Computed values

crystal  space group  method  mean distance from Te to its 3 nearest neighbours [Å]
SnZrS$_2$Te$_2$  Cc, No. 9  PBEsol  2.968